Calculated properties

Q: What does r²SCAN give for La2ReO5 (space group I4/m)?
A: The maximum-to-minimum directional phonon thermal conductivity ratio at 300 K from the r²SCAN functional is 1.0, the smallest principal value of the lattice thermal conductivity tensor at 300 K calculated with the r²SCAN functional is 6.07 W m-1 K-1, the mean relative phonon linewidth at 300 K (r2SCAN) is 2.7 %, the largest eigenvalue of κ_lat (r2SCAN, phonon BTE, T = 300 K) is 6.21 W m-1 K-1, the Λ at κ_cum/κ_L = 0.5 (r2SCAN phonon BTE, 300 K) is 76.0 nm and the Tr(κ_L)/3 of the isotopically pure material at 300 K (BTE, r2SCAN functional) is 6.12 W m-1 K-1.

Task: estimate the r²SCAN result for hexagonal Nb3SbS6 (space group P6_3/mcm, No. 193).
Answer: maximum-to-minimum directional phonon thermal conductivity ratio at 300 K from the r²SCAN functional 2.4, smallest principal value of the lattice thermal conductivity tensor at 300 K calculated with the r²SCAN functional 3.59 W m-1 K-1, mean relative phonon linewidth at 300 K (r2SCAN) 0.8 %, largest eigenvalue of κ_lat (r2SCAN, phonon BTE, T = 300 K) 8.77 W m-1 K-1, Λ at κ_cum/κ_L = 0.5 (r2SCAN phonon BTE, 300 K) 34.4 nm and Tr(κ_L)/3 of the isotopically pure material at 300 K (BTE, r2SCAN functional) 7.10 W m-1 K-1

Task: estimate the r²SCAN result for arsenopyrite-type RhP2 (space group P21/c).
Answer: maximum-to-minimum directional phonon thermal conductivity ratio at 300 K from the r²SCAN functional 1.2, smallest principal value of the lattice thermal conductivity tensor at 300 K calculated with the r²SCAN functional 39.26 W m-1 K-1, mean relative phonon linewidth at 300 K (r2SCAN) 0.3 %, largest eigenvalue of κ_lat (r2SCAN, phonon BTE, T = 300 K) 46.22 W m-1 K-1, Λ at κ_cum/κ_L = 0.5 (r2SCAN phonon BTE, 300 K) 157.3 nm and Tr(κ_L)/3 of the isotopically pure material at 300 K (BTE, r2SCAN functional) 43.48 W m-1 K-1